First-principles data

crystal  symmetry  method  remark  calculated in-gap extent of occupied surface states above the bulk VBM [eV]
Sn₃Ba₂O₈  C2/m  a search for surface states (r²SCAN)  -  0.00
MgSr₂BaSi₂O₈  P3̄m1  a search for surface states (r²SCAN)  may differ on a face or cut of like energy  0.31